gas-phase protolytic ligand exchange between Ta(CH3)3Cl2 and CH3C(O)OH forming Ta(CH3C(O)O)(CH3)2Cl2 and CH4 was studied in ωB97X-D3(BJ), where its new Ta–O bond length in the first product equals 2.04 Å, its Mayer bond index for the Ta-O bond formed in the first product equals 1.10, its net atomic charge of Ta in the first product by Hirshfeld partitioning equals 0.70 e, its distance between the newly bonded H and C atoms in the second product equals 1.10 Å and its Mayer bond order (MBO) of the newly formed H–C bond in the second product equals 1.00.

the first intermediate in the aqueous cleavage of the Ta-O bond of TaO(OH)2-OTaO(OH)2 (a cluster model of Ta2O5) by oxalic acid (3 further explicit waters, etchant at 1 mol/L, a path on which the metal first binds the new group; at this point: with the bond whole and a new group other than water on the metal) was studied in B3LYP-D4/C-PCM, where its Ta–O(leaving group) distance equals 1.939 Å.